Calculated properties

bare monoclinic WO3(001), ordered monolayer of the carboxylic acid C7H5F9O2 (R-COOH → RCOO* + H*, R = 1H,1H,2H,2H-perfluorohexyl, H* on a surface anion); rev-vdW-DF2 (remark: not checked against measurements; a small difference, which magnifies errors; at one density or more, protons moved, so the layer isn't quite the equation's product); incremental reaction energy per added molecule (1.84 → 3.69 nm⁻², negative if exothermic): -1.8 eV
4H-SiC(0001):OH, with a 1:1 ratio of OH to top-layer Si atoms, ordered monolayer of the silanetriol C10H7F17O3Si (O-H* + R-Si(OH)3 → O-Si(OH)2R* + H2O, R = 1H,1H,2H,2H-perfluorodecyl); rev-vdW-DF2 (remark: not checked against measurements; on the hexagonally stacked one of this polytype's two terraces; the silanes aren't cross-linked; a small difference, which magnifies errors; at one density or more, the reference surface relaxed to a lower form); incremental reaction energy per added molecule (2.44 → 3.05 nm⁻², negative if exothermic): -0.5 eV; incremental reaction energy per added molecule (3.05 → 3.49 nm⁻², negative if exothermic): -0.6 eV